Computed values

At the PBEsol level, Pd<sub>4</sub>Au<sub>3</sub>Sn<sub>2</sub> (space group C2/m) shows a mean density of states in a window of roughly ±0.2 eV centred on E<sub>F</sub> of 0.308 states/eV per atom, a shear modulus (VRH average) of 37.39 GPa, a VRH Young's modulus of 104.2 GPa, a Poisson's ratio (Voigt–Reuss–Hill average) of 0.394, a polycrystalline P-wave velocity of 3.913 km s⁻¹ and a transverse acoustic velocity v<sub>T</sub> in polycrystalline form of 1.636 km s⁻¹.

At the r2SCAN+SOC level, the (100) surface of LaRhPdSbAs (space group P4/nmm) (8.9 Å film) shows a mean density of states in a window of roughly ±0.2 eV centred on E<sub>F</sub> of 0.558 states/eV per atom.

At the r2SCAN level, a (001)-oriented surface of ScAu<sub>3</sub> (space group Pmmn) (14.9 Å thin film) shows a mean density of states in a window of roughly ±0.2 eV centred on E<sub>F</sub> of 0.432 states/eV per atom.

According to r2SCAN, a (110)-oriented surface of Pt<sub>5</sub>Al (space group P4/mmm) (7.9 Å thin film) (remark: doubtful) has a mean density of states in a window of roughly ±0.2 eV centred on E<sub>F</sub> of 0.884 states/eV per atom.